DFT results

| compound | space group | functional | result |
|---|---|---|---|
| Ru2NbSn | Fm-3m | GGA-PBEsol | mean atomic volume 16 Å3/atom |
| Ti3CrC4 | Pm-3m | r²SCAN | site magnetic moment (max.) 1.80 μB; μ_0M_s 0.00 T; absolute value of the spin polarization at EF 0.0 %; ferromagnetic stabilization energy relative to the lowest competing magnetic order -182 meV per magnetic atom |
| tetragonal Ag5Sn2Cl9 | I4/mmm, no. 139 | HSE | computed band gap 1.9 eV |
| monoclinic Ca2Pt2Hg | C2/c, no. 15 | r²SCAN | computed band gap 0.0 eV |